Simulation summary

Within r²SCAN+U, Zn2CoTa2O8 (C2/c) (remark: the magnetic order is undecided) is found to have a maximum on-site magnetic moment of 2.63 Bohr magnetons, a spontaneous magnetization of 0.24 T and an energetic preference for ferromagnetism over the lowest-lying alternative ordering of 0.0 meV per magnetic atom.

Within HSE06, YZnAsS (P3m1, trigonal) is found to have a calculated E_gap of 1.67 eV.

Within HSE06, Li4Ho3ScTe8 (R-3m, rhombohedral) (remark: 4f levels left out) is found to have a calculated minimum direct band gap of 1.37 eV and a calculated band gap including spin-orbit coupling of 1.08 eV.

GeMoO5 (P4/n) was studied in r²SCAN+U+rVV10, where its cell volume per atom equals 12.0 Å3/atom.